According to PBE0-D3(BJ)//ωB97X-D3(BJ), the gas-phase dissociative ionization e⁻ + MnEt(CO)5 → MnEt(CO)4 + CO⁺ + 2 e⁻ (remark: not checked against measurements) has a 0 K thermochemical threshold energy of 15.03 eV. At the ωB97M-V//ωB97X-D3(BJ) level, the gas-phase ion-pair formation e⁻ + TeMe(NEt2) → TeMe⁻ + NEt2⁺ (rearranged) + e⁻ (remark: not checked against measurements) shows a 0 K thermochemical threshold energy of 5.10 eV. At the PBE0-D3(BJ)//ωB97X-D3(BJ) level, the gas-phase dissociative electron attachment e⁻ + CrO2(OH)(OtBu) → CrO2(OtBu)⁻ + OH (remark: not checked against measurements; the double hybrid and the other functionals disagree) shows a 0 K thermochemical threshold energy of 0.71 eV. According to B2GP-PLYP-D3(BJ)//ωB97X-D3(BJ), the gas-phase ion-pair formation e⁻ + Sc(NHMe)3 → Sc(NHMe)2⁺ + NHMe⁻ + e⁻ (remark: not checked against measurements) has a 0 K thermochemical threshold energy of 9.17 eV.